zinc-blende GaSb (F-43m), interstitial P, with the pure elements as reservoirs / HSE06 (remark: an unsure finite-size correction; a lower state may be missing; not checked against measurements) / charge-state +1 formation energy (EF at the VB maximum): 2.33 eV / charge-state -1 formation energy (EF at the VB maximum): 3.26 eV
hafnon (hafnium(IV) silicate), Ge substitutional on Hf, under the most favourable growth conditions for the dopant, Δμ_Ge = -3.25 eV and Δμ_Hf = -9.45 eV relative to the elemental phases / r2SCAN with HSE06 band edges + a polaron self-interaction correction (remark: not checked against measurements) / charge-state +1 formation energy (EF at the VB maximum): 1.84 eV
ferroelectric orthorhombic zirconium(IV) oxide, Ti substitutional on Zr, under the most favourable growth conditions for the dopant, Δμ_Ti = -7.83 eV and Δμ_Zr = -8.99 eV relative to the elemental phases / r2SCAN with HSE06 band edges (remark: not checked against measurements) / charge-state +2 formation energy (EF at the VB maximum): -1.17 eV / charge-state 0 formation energy (EF at the VB maximum): 0.59 eV / charge-state -1 formation energy (EF at the VB maximum): 4.61 eV / charge-state -2 formation energy (EF at the VB maximum): 9.45 eV / formation energy for EF in the middle of the band gap: 0.59 eV
GeSi3 (P-4m2), P on Si's site, an ordered alloy, on the 1c site with 4 Si neighbours at a mean 2.36 Å, in the growth that favours it most, with chemical potentials relative to the elements of -0.36 eV for P and 0 eV for Si / r2SCAN with HSE06 band edges + a hydrogenic model with r2SCAN's band mass (remark: not checked against measurements) / charge-state 0 formation energy (EF at the VB maximum): 0.76 eV